crystal  space group  theory  result
Tl2PtI4Cl2  P21/c  DFT-HSE06  calculated E_g^dir 1.54 eV
LuOF  R-3m, rhombohedral  DFT-HSE06  calculated E_g^dir 7.08 eV
Al2SeS2  C2/c, monoclinic  DFT-HSE06  calculated E_g^dir 3.26 eV; mass density 3.61 g cm⁻³
FrPdF3  R-3m  DFT-HSE06  calculated E_g^dir 3.77 eV; mass density 6.76 g cm⁻³; E_hull (compound itself excluded from the hull) 46 meV per atom